Calculated properties

Task: estimate the optB88-vdW on rev-vdW-DF2 geometries result for an ordered monolayer of the thiol C12H10S (R-SH → RS* + ½ H2, R = biphenyl-4-yl) on unmodified copper (100) (Γ = 5.26 molecules nm⁻², 2/cell) (remark: not checked against measurements; noisy by about 0.05 eV).
Answer: work function of the surface without the monolayer 4.84 eV